Computed values

With evGW@r²SCAN, we obtain for ordered ZnSe0.25Te0.75 [P3m1, No. 156] a theoretical smallest direct gap of 2.017 eV.
With HSE06, we obtain for RbCsGaF5 [Pmmm, No. 47] a theoretical smallest direct gap of 7.931 eV.
Calculations on zinc-blende ZnO (+2.4% [001] uniaxial strain) with GW (G₀W₀@r²SCAN) yield a theoretical smallest direct gap of 2.267 eV. Experimentally, unstrained ZnO (zinc blende, F-43m) has a band gap of 3.27 eV.
Calculations on ordered Sn0.125Si0.875 [P3m1, No. 156] (+2.4% (0001) biaxial strain) with HSE06 yield a theoretical smallest direct gap of 0.331 eV.
Calculations on Ba4Ge3O10 [I4/mmm, No. 139] (-1.5% [110] uniaxial strain) with LDA yield a theoretical smallest direct gap of 0.826 eV.
Calculations on ZnAlAsSe [R3m, No. 160] with HSE06 yield a theoretical smallest direct gap of 2.445 eV.
With r²SCAN0+SOC, we obtain for ordered ScAl0.5In0.5O3 [P21/c, No. 14] a theoretical smallest direct gap of 7.248 eV.
With HSE06, we obtain for alpha-rhombohedral boron (at p = 7.5 GPa) a theoretical smallest direct gap of 2.352 eV. When B (amorphous) is measured, the smallest direct gap is 2.08 eV (298 K, onset of direct absorption, tentative assignment, 0.37 um film, optical absorption).
With GW (G₀W₀@r²SCAN), we obtain for InScO3 [R3c, No. 161] a theoretical smallest direct gap of 4.498 eV.
Calculations on Sc2ZnGeN4 [I-4, No. 82] with HISS yield a theoretical smallest direct gap of 4.785 eV.
With BEEF-vdW, we obtain for ordered Cd0.25Zn0.75S0.75Te0.25 [P3m1, No. 156] a theoretical smallest direct gap of 0.201 eV.
With LDA, we obtain for Al3P2As [Imm2] (+1.6% biaxial strain in the (001) plane, other dimensions held) a theoretical smallest direct gap of 1.503 eV.
Calculations on LiBaP [P4/nmm, No. 129] (fixed LiBaAs cell) with HSE06 yield a theoretical smallest direct gap of 1.060 eV.
With rVV10, we obtain for InAlPAs [Pmm2] (+3% biaxial strain in the (001) plane, other dimensions held) a theoretical smallest direct gap of 0.369 eV.
Calculations on SrWO4 (strontium tungstate) [R-3m, No. 166] with N12 yield a theoretical smallest direct gap of 2.409 eV.
With HSE06, we obtain for Sr2AgAs [R-3m, No. 166] (fixed Sr2AgP cell) a theoretical smallest direct gap of 1.001 eV.